Task: estimate the vdW-DF3-opt1 result for Hf$_{3}$In$_{4}$ in P4/mbm.
Answer: N(E) within ~0.4 eV of E$_{F}$ 0.687 states/eV per atom

Q: What does r2SCAN-L give for Nb$_{5}$B$_{2}$P in Fmmm?
A: The N(E) within ~0.4 eV of E$_{F}$ is 0.287 states/eV per atom.

Task: estimate the r2SCAN result for Cu5NiSe8 in F-43m.
Answer: N(E) within ~0.4 eV of E$_{F}$ 0.774 states/eV per atom

Task: estimate the r2SCAN+D3(BJ) result for BaMgAgGa in R3m.
Answer: N(E) within ~0.4 eV of E$_{F}$ 0.584 states/eV per atom

Q: What does mBEEF give for Ba on the La site (Ba$_{\mathrm{La}}$) in La$_{3}$Pd$_{4}$ in R-3 (1 in every 12 substituted)?
A: The N(E) within ~0.4 eV of E$_{F}$ is 0.541 states/eV per atom.

Task: estimate the PBEsol result for WMo$_{2}$Al in Fm-3m.
Answer: N(E) within ~0.4 eV of E$_{F}$ 0.844 states/eV per atom

Q: What does r2SCAN give for a neutral Sr vacancy (V$_{\mathrm{Sr}}$) in Sr$_{2}$Ga$_{3}$Al in P-6m2 (supercell of 24 atoms)?
A: The N(E) within ~0.4 eV of E$_{F}$ is 0.490 states/eV per atom.

Task: estimate the r2SCAN result for a neutral F vacancy (V$_{\mathrm{F}}$) (6-fold site) in Cs$_{2}$ZnF$_{5}$ in P4/mmm (supercell of 32 atoms).
Answer: N(E) within ~0.4 eV of E$_{F}$ 0.464 states/eV per atom